Within MS1, V6Mo2Mn(001) surface [C2/m, no. 12] (12.6 Å thick layer) is found to have a calculated band gap of 0.0 eV.

The (100) surface of Rh3GeBi2 [Cmc21] (17.4 Å film) was studied in DFT-PBEsol, where its calculated band gap equals 0.0 eV.